Calculated properties

Within rev-vdW-DF2, decomposition of Al(C<sub>2</sub>H<sub>5</sub>)I* to AlI* + C<sub>2</sub>H<sub>5</sub>* on D0₂₃-structured (I4/mmm) ZrAl<sub>3</sub>(110) with Al termination is found to have a transition-state Al–C bond length for the bond being broken of 2.51 Å, a ν<sub>imag</sub> of the transition state (magnitude, slab frozen) of 61 cm-1, a net atomic Bader charges summed over the adsorbate in the transition state of -0.83 e and a ZPE correction to E<sub>a</sub>,fwd of -0.03 eV.

Within rev-vdW-DF2, the reaction Al(CH3)3* → Al(CH3)2* + CH3* on Al/Ni-terminated NiAl(110) precovered with 3.0 Me-amd per nm² (1.64 nm² cell, Me-amd: N,N'-dimethylacetamidinate) (remark: the saddle has no imaginary mode on a rigid slab) is found to have a transition-state Al–C bond length for the bond being broken of 2.59 Å, a net atomic Bader charges summed over the adsorbate in the transition state of 0.09 e and a ZPE correction to E<sub>a</sub>,fwd of 0.07 eV.

Within rev-vdW-DF2, the elementary step *Al(CH<sub>3</sub>) + *H → *Al + *CH<sub>4</sub> on the Al-terminated (10-11) surface of Ni<sub>2</sub>Al<sub>3</sub> is found to have a transition-state Al–C bond length for the bond being broken of 2.22 Å, a transition-state C–H distance for the bond being formed of 1.50 Å, a ν<sub>imag</sub> of the transition state (magnitude, slab frozen) of 1391 cm-1, a net atomic Bader charges summed over the adsorbate in the transition state of -0.31 e and a ZPE correction to E<sub>a</sub>,fwd of -0.04 eV.

the reaction Al(CH3CH(CH2)CH3)2(dmap)* → Al(CH3CH(CH2)CH3)(dmap)* + CH3CH(CH2)CH3* on Al/Cu-terminated η2-CuAl(001) (axes b < c < a) (dmap: 1-dimethylamino-2-propoxide) was studied in rev-vdW-DF2, where its transition-state Al–C bond length for the bond being broken equals 2.86 Å, its ν<sub>imag</sub> of the transition state (magnitude, slab frozen) equals 77 cm-1, its net atomic Bader charges summed over the adsorbate in the transition state equals -0.58 e and its ZPE correction to E<sub>a</sub>,fwd equals 0.00 eV.

the reaction Al(CH3)2Cl* → Al(CH3)Cl* + CH3* on Al/Sc-terminated Al3Sc(111) precovered with 2.5 acac per nm² (2.03 nm² cell, acac: acetylacetonate) was studied in rev-vdW-DF2 (remark: the barrier may be too high, as the path starts above the reactants' lowest state), where its transition-state Al–C bond length for the bond being broken equals 2.45 Å, its ν<sub>imag</sub> of the transition state (magnitude, slab frozen) equals 140 cm-1, its net atomic Bader charges summed over the adsorbate in the transition state equals -1.17 e and its ZPE correction to E<sub>a</sub>,fwd equals -0.04 eV.